| compound | symmetry | system | functional | remark | surface energy [J/m²] |
|---|---|---|---|---|---|
| monoclinic Ta2V2C3(201) slab | C2/m | - | r2SCAN | - | 2.3 |
| orthorhombic Cs2ZnBr4(001) slab | Pnma | - | r2SCAN+rVV10 | - | 0.2 |
| Cu15Si4-type Li15Ge4(110) slab | - | - | r2SCAN | - | 0.6 |
| orthorhombic Sn3Se4(120) slab | Pbam | - | r2SCAN | - | 0.1 |
| SrPd3In2 | P6/mmm | (30-31) surface | r2SCAN+rVV10 | - | 1.3 |
| monoclinic Zr5O2(510) slab | C2/c | - | r2SCAN | - | 1.7 |
| hexagonal NbAl2(20-21) slab | P6_3/mmc | - | r2SCAN | - | 1.5 |
| CrFe4 | Fmmm | (015) surface | r2SCAN | - | 2.3 |
| tetragonal double perovskite Sr2GaSbO6(100) slab | - | - | r2SCAN+rVV10 | - | 1.6 |
| monoclinic Se2O5(10-2) slab | P2_1/c | - | r2SCAN+rVV10 | - | 0.2 |
| HfReSi | P-62m | (11-21) surface | r2SCAN | - | 2.7 |
| CsHgBi | P63/mmc | (11-20) surface | RPBE | - | 0.1 |
| CuNbO3F | P-1 | (010) surface | r2SCAN+U | - | 0.5 |
| Cu2CdSnTe3Se | Cm | (100) surface | r2SCAN+rVV10 | may be polar | 0.5 |
| cubic ZrPtCu4(100) slab | F-43m | - | r2SCAN+rVV10 | - | 2.3 |
| tetragonal Mn4Fe2Ga3(107) slab | I4/mmm | - | r2SCAN | - | 1.4 |